Relaxed structures from a DFT study of interstitial Cu at the Ga core of the perfect 60° dislocation in GaAs (F-43m)

They can include metastable forms and reference structures, such as a clean host or a free molecule. Learned potentials proposed many of the starting structures, and made any amorphous part.

The defect in the perfect supercell (As288CuGa288, charge +1), relaxed in r2SCAN:
577
Lattice="20.8284 -19.6372 0 20.8284 19.6372 0 0 0 16.0337" pbc="T T T"
As 20.833 -17.179 0.001
Ga 23.147 -16.363 0.001
As 16.204 -13.907 0.001
As 23.145 -13.908 0.001
Ga 18.518 -13.089 0.001
Ga 25.457 -13.092 0.003
As 11.576 -10.635 0.001
As 18.517 -10.635 0.001
As 25.449 -10.636 0.005
Ga 13.889 -9.818 0.001
Ga 20.829 -9.816 0.001
Ga 27.754 -9.809 0.023
As 13.89 -7.363 0.001
As 20.83 -7.362 0.001
As 27.756 -7.357 0.007
Ga 9.263 -6.546 0.001
Ga 16.203 -6.546 0.001
Ga 23.142 -6.541 0.001
Ga 30.055 -6.519 0.015
As 9.262 -4.091 0.001
As 16.204 -4.091 0.001
As 23.143 -4.088 0.001
As 30.079 -4.072 0.007
As 37.038 -4.075 0.001
Ga 4.637 -3.272 0.001
Ga 11.576 -3.275 0.001
Ga 18.517 -3.273 0.001
Ga 25.454 -3.266 0.003
Ga 32.39 -3.252 0.023
As 4.633 -0.818 0.001
As 11.576 -0.82 0.001
As 18.518 -0.818 0.001
As 25.458 -0.813 0.001
As 32.401 -0.804 0.005
As 39.35 -0.81 0.001
Ga 0.01 0.005 0.001
Ga 6.948 -0.004 0.001
Ga 13.89 -0.006 0.001
Ga 20.831 0.001 0.001
Ga 27.771 0.006 0.001
Ga 34.719 0.008 0.003
As 6.943 2.451 0.001
As 13.891 2.45 0.001
As 20.833 2.456 0.001
As 27.774 2.459 0.001
As 34.718 2.46 0.002
Ga 9.258 3.259 0.001
Ga 16.206 3.265 0.002
Ga 23.147 3.275 0.001
Ga 30.088 3.278 0.002
Ga 37.034 3.277 0.001
As 9.251 5.72 0.001
As 16.21 5.723 0.003
As 23.148 5.729 0.001
As 30.089 5.731 0.001
Ga 18.526 6.542 0.002
Ga 25.463 6.548 0.001
Ga 32.404 6.548 0.001
As 11.552 8.928 0.042
As 18.526 8.998 0.003
As 25.463 9.002 0.001
Ga 13.971 9.763 0.041
Ga 20.842 9.821 0.002
Ga 27.778 9.821 0.001
As 13.952 12.323 0.042
As 20.839 12.275 0.001
As 27.777 12.274 0.001
Ga 23.155 13.095 0.001
As 23.15 15.548 0.001
Ga 18.532 16.376 0.001
Ga 19.677 -16.361 2.005
As 19.674 -13.908 2.005
As 26.616 -13.911 2.005
Ga 15.047 -13.089 2.005
Ga 21.988 -13.09 2.006
As 15.046 -10.635 2.005
As 21.984 -10.635 2.007
As 28.917 -10.639 2.016
Ga 10.419 -9.817 2.005
Ga 17.36 -9.817 2.005
Ga 24.294 -9.815 2.01
Ga 31.224 -9.825 2.04
As 10.419 -7.363 2.005
As 17.36 -7.363 2.005
As 24.295 -7.361 2.007
As 31.249 -7.364 1.996
Ga 12.733 -6.546 2.005
Ga 19.673 -6.544 2.005
Ga 26.602 -6.536 2.014
Ga 33.562 -6.519 2.04
As 5.792 -4.09 2.005
As 12.733 -4.092 2.005
As 19.673 -4.09 2.005
As 26.611 -4.084 2.008
As 33.56 -4.072 2.016
Ga 8.106 -3.274 2.005
Ga 15.047 -3.275 2.005
Ga 21.986 -3.27 2.006
Ga 28.92 -3.258 2.014
Ga 35.88 -3.264 2.013
As 1.164 -0.815 2.005
As 8.104 -0.819 2.005
As 15.048 -0.82 2.005
As 21.988 -0.816 2.006
As 28.929 -0.808 2.007
As 35.878 -0.812 2.005
Ga 3.478 0.001 2.005
Ga 10.419 -0.006 2.005
Ga 17.361 -0.002 2.006
Ga 24.301 0.004 2.006
Ga 31.242 0.011 2.01
Ga 38.193 0.006 2.006
As 3.475 2.456 2.005
As 10.418 2.451 2.006
As 17.363 2.453 2.007
As 24.303 2.458 2.006
As 31.246 2.462 2.007
As 38.19 2.458 2.005
Ga 5.789 3.27 2.006
Ga 12.734 3.258 2.007
Ga 19.677 3.272 2.006
Ga 26.617 3.277 2.005
Ga 33.561 3.278 2.006
As 12.738 5.719 2.013
As 19.679 5.727 2.007
As 26.618 5.73 2.005
As 33.561 5.731 2.005
Ga 8.1 6.542 2.013
Ga 15.055 6.528 2.01
Ga 21.994 6.547 2.006
Ga 28.933 6.549 2.005
As 21.993 9.002 2.007
As 28.933 9.002 2.005
Ga 17.383 9.819 2.01
Ga 24.309 9.821 2.006
As 17.373 12.274 2.013
As 24.308 12.275 2.005
Ga 19.692 13.098 2.007
Ga 26.622 13.093 2.005
As 19.681 15.551 2.006
Ga 21.997 16.369 2.005
As 15.067 8.988 2.056
As 20.833 -17.18 4.009
Ga 23.147 -16.363 4.01
As 16.204 -13.907 4.009
As 23.145 -13.909 4.009
Ga 18.517 -13.089 4.01
Ga 25.458 -13.091 4.01
As 11.576 -10.635 4.009
As 18.516 -10.636 4.01
As 25.453 -10.636 4.012
Ga 13.89 -9.817 4.009
Ga 20.828 -9.816 4.011
Ga 27.761 -9.815 4.02
As 13.89 -7.363 4.009
As 20.828 -7.362 4.01
As 27.771 -7.361 4.009
Ga 9.263 -6.546 4.009
Ga 16.203 -6.545 4.009
Ga 23.139 -6.541 4.011
Ga 30.082 -6.538 4.009
As 9.262 -4.091 4.009
As 16.203 -4.091 4.009
As 23.142 -4.088 4.01
As 30.087 -4.085 4.009
As 37.036 -4.084 4.013
Ga 4.637 -3.271 4.009
Ga 11.576 -3.275 4.009
Ga 18.516 -3.272 4.01
Ga 25.453 -3.266 4.012
Ga 32.398 -3.258 4.02
As 4.634 -0.817 4.01
As 11.576 -0.82 4.01
As 18.518 -0.817 4.01
As 25.458 -0.813 4.01
As 32.402 -0.808 4.012
As 39.349 -0.814 4.01
Ga 0.007 0.004 4.01
Ga 6.948 -0.002 4.01
Ga 13.89 -0.006 4.01
Ga 20.831 0.002 4.01
Ga 27.77 0.009 4.011
Ga 34.719 0.006 4.011
As 13.892 2.45 4.011
As 6.946 2.454 4.01
As 20.833 2.456 4.01
As 27.774 2.461 4.01
As 34.719 2.459 4.009
Ga 9.26 3.267 4.011
Ga 16.206 3.267 4.012
Ga 23.146 3.275 4.01
Ga 30.088 3.279 4.011
Ga 37.033 3.277 4.01
As 9.258 5.724 4.013
As 16.209 5.723 4.016
As 23.148 5.73 4.01
As 30.089 5.732 4.01
Ga 11.569 6.541 4.013
Ga 18.523 6.544 4.011
Ga 25.462 6.548 4.01
Ga 32.404 6.549 4.01
As 11.573 8.997 4.025
As 18.526 9 4.016
As 25.462 9.002 4.01
Ga 13.88 9.828 4.037
Ga 20.841 9.821 4.012
Ga 27.777 9.821 4.01
As 13.894 12.28 4.026
As 20.84 12.275 4.011
As 27.777 12.275 4.009
Ga 16.209 13.103 4.013
Ga 23.154 13.095 4.01
As 23.15 15.549 4.01
Ga 18.525 16.371 4.011
Ga 19.676 -16.362 6.013
As 19.675 -13.908 6.013
As 26.615 -13.91 6.014
Ga 15.047 -13.089 6.013
Ga 21.988 -13.09 6.013
As 15.046 -10.636 6.014
As 21.985 -10.635 6.014
As 28.927 -10.636 6.017
Ga 10.419 -9.817 6.013
Ga 17.359 -9.817 6.014
Ga 24.296 -9.816 6.016
Ga 31.237 -9.816 6.023
As 10.42 -7.363 6.013
As 17.359 -7.363 6.013
As 24.3 -7.361 6.013
As 31.247 -7.362 6.005
Ga 12.733 -6.546 6.013
Ga 19.671 -6.544 6.014
Ga 26.611 -6.539 6.013
Ga 33.558 -6.534 6.023
As 5.792 -4.09 6.013
As 12.733 -4.091 6.013
As 19.673 -4.09 6.014
As 26.614 -4.086 6.014
As 33.561 -4.083 6.018
Ga 8.106 -3.274 6.013
Ga 15.047 -3.275 6.013
Ga 21.985 -3.269 6.014
Ga 28.926 -3.265 6.013
Ga 35.876 -3.264 6.016
As 1.163 -0.816 6.013
As 8.105 -0.819 6.013
As 15.048 -0.82 6.014
As 21.988 -0.816 6.014
As 28.93 -0.813 6.013
As 35.876 -0.812 6.014
Ga 3.478 0.001 6.013
Ga 10.419 -0.003 6.013
Ga 17.361 -0.001 6.015
Ga 24.3 0.005 6.014
Ga 31.243 0.01 6.016
Ga 38.192 0.005 6.014
As 3.475 2.456 6.013
As 10.418 2.453 6.014
As 17.362 2.454 6.016
As 24.303 2.458 6.014
As 31.246 2.461 6.015
As 38.19 2.458 6.013
Ga 5.789 3.272 6.014
Ga 12.732 3.267 6.013
Ga 19.676 3.273 6.014
Ga 26.616 3.278 6.014
Ga 33.561 3.277 6.013
As 12.734 5.724 6.011
As 19.677 5.728 6.015
As 26.619 5.731 6.014
As 33.561 5.73 6.013
Ga 8.099 6.545 6.016
Ga 15.047 6.544 6.017
Ga 21.992 6.547 6.015
Ga 28.933 6.55 6.014
As 15.05 9.001 6.026
As 21.993 9.002 6.016
As 28.933 9.003 6.014
Ga 17.365 9.822 6.017
Ga 24.308 9.821 6.015
As 17.367 12.276 6.011
As 24.308 12.275 6.014
Ga 19.683 13.097 6.013
Ga 26.622 13.093 6.013
As 19.679 15.55 6.014
Ga 21.995 16.368 6.014
As 20.833 -17.18 8.018
Ga 23.147 -16.363 8.017
As 16.204 -13.907 8.018
As 23.145 -13.909 8.018
Ga 18.517 -13.089 8.018
Ga 25.457 -13.091 8.017
As 11.576 -10.635 8.018
As 18.515 -10.636 8.018
As 25.455 -10.636 8.018
Ga 13.889 -9.817 8.018
Ga 20.828 -9.816 8.018
Ga 27.765 -9.815 8.017
As 13.889 -7.363 8.018
As 20.829 -7.362 8.017
As 27.77 -7.361 8.016
Ga 9.264 -6.545 8.017
Ga 16.203 -6.546 8.018
Ga 23.141 -6.541 8.016
Ga 30.079 -6.536 7.998
As 9.262 -4.091 8.018
As 16.204 -4.092 8.017
As 23.143 -4.088 8.018
As 30.087 -4.084 8.016
As 37.036 -4.086 8.017
Ga 4.636 -3.272 8.018
Ga 11.576 -3.275 8.018
Ga 18.516 -3.273 8.018
Ga 25.454 -3.267 8.016
Ga 32.399 -3.262 8.017
As 4.634 -0.817 8.018
As 11.576 -0.819 8.017
As 18.518 -0.818 8.018
As 25.458 -0.813 8.018
As 32.403 -0.81 8.018
As 39.349 -0.814 8.017
Ga 0.007 0.003 8.017
Ga 6.948 -0.001 8.017
Ga 13.89 -0.004 8.017
Ga 20.831 0.001 8.018
Ga 27.771 0.007 8.016
Ga 34.718 0.007 8.017
As 6.946 2.454 8.017
As 13.891 2.452 8.016
As 20.833 2.456 8.018
As 27.774 2.46 8.017
As 34.718 2.459 8.018
Ga 9.259 3.269 8.017
Ga 16.204 3.272 8.019
Ga 23.147 3.275 8.018
Ga 30.088 3.28 8.018
Ga 37.033 3.277 8.018
As 9.26 5.726 8.017
As 16.205 5.729 8.02
As 23.149 5.729 8.018
As 30.089 5.732 8.018
Ga 11.573 6.541 8.012
Ga 18.52 6.547 8.018
Ga 25.463 6.549 8.018
Ga 32.404 6.549 8.018
As 11.577 8.997 8.017
As 18.519 9.002 8.02
As 25.464 9.002 8.018
Ga 13.889 9.822 8.027
Ga 20.835 9.822 8.019
Ga 27.778 9.821 8.018
As 13.896 12.276 8.017
As 20.837 12.276 8.016
As 27.778 12.275 8.017
Ga 16.21 13.099 8.013
Ga 23.152 13.095 8.017
As 23.149 15.548 8.017
Ga 18.523 16.37 8.017
Ga 19.676 -16.361 10.021
As 19.674 -13.908 10.022
As 26.614 -13.911 10.021
Ga 15.047 -13.089 10.022
Ga 21.987 -13.09 10.021
As 15.046 -10.635 10.022
As 21.984 -10.636 10.022
As 28.926 -10.639 10.02
Ga 10.419 -9.817 10.022
Ga 17.36 -9.817 10.022
Ga 24.295 -9.816 10.019
As 10.419 -7.363 10.022
As 17.36 -7.363 10.022
As 24.296 -7.362 10.02
As 31.26 -7.371 9.987
Ga 12.733 -6.546 10.022
Ga 19.673 -6.544 10.022
Ga 26.605 -6.538 10.014
Ga 33.568 -6.531 10.01
As 5.792 -4.09 10.021
As 12.733 -4.092 10.022
As 19.674 -4.09 10.022
As 26.613 -4.085 10.021
As 33.563 -4.081 10.02
Ga 8.106 -3.274 10.021
Ga 15.047 -3.276 10.021
Ga 21.986 -3.27 10.022
Ga 28.923 -3.26 10.014
Ga 35.879 -3.262 10.018
As 1.163 -0.816 10.021
As 8.105 -0.819 10.021
As 15.048 -0.821 10.02
As 21.988 -0.816 10.022
As 28.93 -0.809 10.021
As 35.877 -0.811 10.021
Ga 3.478 0.001 10.021
Ga 10.419 -0.004 10.021
Ga 17.361 -0.002 10.022
Ga 24.301 0.004 10.022
Ga 31.244 0.011 10.019
Ga 38.193 0.006 10.021
As 3.475 2.455 10.021
As 10.418 2.452 10.021
As 17.363 2.454 10.021
As 24.303 2.458 10.022
As 31.246 2.462 10.022
As 38.19 2.458 10.022
Ga 5.788 3.271 10.021
Ga 12.732 3.266 10.019
Ga 19.677 3.272 10.021
Ga 26.617 3.277 10.022
Ga 33.561 3.278 10.021
As 12.735 5.723 10.014
As 19.679 5.727 10.02
As 26.619 5.73 10.022
As 33.561 5.731 10.022
Ga 8.098 6.542 10.018
Ga 15.047 6.546 10.024
Ga 21.993 6.547 10.021
Ga 28.933 6.549 10.022
As 15.044 9.004 10.034
As 21.993 9.002 10.021
As 28.933 9.003 10.022
Ga 10.408 9.81 10.01
Ga 17.363 9.821 10.024
Ga 24.308 9.821 10.022
As 17.368 12.276 10.014
As 24.309 12.275 10.02
Ga 19.684 13.097 10.019
Ga 26.623 13.093 10.021
As 19.679 15.55 10.021
Ga 21.995 16.368 10.021
Ga 30.054 -6.519 11.922
As 20.833 -17.18 12.026
Ga 23.147 -16.363 12.025
As 16.204 -13.907 12.026
As 23.144 -13.909 12.026
Ga 18.518 -13.089 12.026
Ga 25.456 -13.093 12.024
As 11.576 -10.635 12.026
As 18.517 -10.635 12.026
As 25.45 -10.637 12.025
Ga 13.889 -9.818 12.026
Ga 20.829 -9.816 12.026
Ga 27.758 -9.818 12.013
As 13.89 -7.363 12.026
As 20.83 -7.362 12.026
As 27.761 -7.363 12.023
Ga 9.263 -6.546 12.026
Ga 16.203 -6.546 12.026
Ga 23.141 -6.541 12.025
As 9.262 -4.091 12.026
As 16.204 -4.091 12.026
As 23.143 -4.088 12.026
As 30.086 -4.075 12.023
As 37.037 -4.082 12.022
Ga 4.637 -3.272 12.026
Ga 11.576 -3.276 12.026
Ga 18.517 -3.272 12.026
Ga 25.454 -3.266 12.024
Ga 32.399 -3.254 12.013
As 4.634 -0.817 12.026
As 11.576 -0.82 12.025
As 18.518 -0.818 12.026
As 25.458 -0.813 12.026
As 32.402 -0.805 12.025
As 39.349 -0.813 12.025
Ga 0.008 0.004 12.025
Ga 6.948 -0.002 12.025
Ga 13.891 -0.009 12.024
Ga 20.831 0.001 12.026
Ga 27.771 0.007 12.025
Ga 34.72 0.009 12.024
As 13.894 2.446 12.019
As 6.945 2.453 12.025
As 20.833 2.456 12.026
As 27.774 2.459 12.026
As 34.719 2.46 12.026
Ga 9.259 3.265 12.024
Ga 16.207 3.267 12.025
Ga 23.147 3.275 12.026
Ga 30.088 3.278 12.026
Ga 37.034 3.277 12.026
As 9.256 5.723 12.022
As 16.211 5.724 12.021
As 23.148 5.729 12.026
As 30.09 5.731 12.027
Ga 11.569 6.532 12.011
Ga 18.526 6.543 12.024
Ga 25.462 6.548 12.026
Ga 32.404 6.548 12.026
As 11.572 8.992 12.015
As 18.526 8.998 12.021
As 25.463 9.002 12.026
Ga 13.885 9.824 12.037
Ga 20.841 9.82 12.025
Ga 27.777 9.821 12.026
As 13.899 12.282 12.015
As 20.844 12.275 12.019
As 27.777 12.274 12.026
Ga 16.216 13.105 12.011
Ga 23.158 13.095 12.024
As 23.15 15.549 12.025
Ga 18.527 16.372 12.024
Ga 19.678 -16.36 14.03
As 19.675 -13.907 14.031
As 26.61 -13.914 14.03
Ga 15.047 -13.089 14.03
Ga 21.988 -13.089 14.03
As 15.046 -10.635 14.031
As 21.986 -10.635 14.031
As 28.879 -10.649 14.039
Ga 31.171 -9.874 13.981
Ga 10.419 -9.817 14.03
Ga 17.36 -9.817 14.031
Ga 24.297 -9.815 14.031
As 10.419 -7.363 14.03
As 17.36 -7.363 14.03
As 24.299 -7.361 14.029
As 31.18 -7.314 13.997
Ga 12.733 -6.546 14.03
Ga 19.673 -6.544 14.03
Ga 26.608 -6.535 14.032
Ga 33.59 -6.453 13.981
As 5.792 -4.09 14.03
As 12.733 -4.092 14.03
As 19.674 -4.09 14.03
As 26.611 -4.084 14.031
As 33.557 -4.033 14.039
Ga 8.106 -3.274 14.03
Ga 15.047 -3.275 14.03
Ga 21.986 -3.27 14.03
Ga 28.921 -3.264 14.032
Ga 35.891 -3.255 14.026
As 1.163 -0.816 14.03
As 8.104 -0.82 14.03
As 15.048 -0.82 14.03
As 21.988 -0.816 14.031
As 28.93 -0.812 14.029
As 35.879 -0.806 14.03
Ga 3.478 0 14.03
Ga 10.419 -0.006 14.03
Ga 17.361 -0.002 14.03
Ga 24.301 0.004 14.031
Ga 31.243 0.008 14.031
Ga 38.195 0.009 14.029
As 3.474 2.454 14.03
As 10.418 2.45 14.029
As 17.363 2.453 14.031
As 24.303 2.458 14.031
As 31.246 2.46 14.031
As 38.191 2.461 14.03
Ga 12.736 3.25 14.023
Ga 5.787 3.268 14.029
Ga 19.677 3.272 14.031
Ga 26.617 3.277 14.031
Ga 33.561 3.277 14.031
As 12.75 5.709 14
As 19.679 5.727 14.03
As 26.619 5.73 14.031
As 33.561 5.73 14.031
Ga 8.095 6.528 14.025
Ga 15.064 6.533 14.029
Ga 21.993 6.547 14.031
Ga 28.933 6.549 14.031
As 15.062 8.992 14.028
As 21.993 9.002 14.031
As 28.933 9.002 14.031
Ga 17.381 9.81 14.029
Ga 24.309 9.821 14.03
As 17.386 12.266 14
As 24.308 12.275 14.03
Ga 19.701 13.098 14.023
Ga 26.622 13.093 14.03
As 19.681 15.551 14.029
Ga 21.997 16.368 14.03
Cu 12.018 11.144 15.269
Ga 11.589 6.438 16.01
Ga 16.312 13.118 16.01
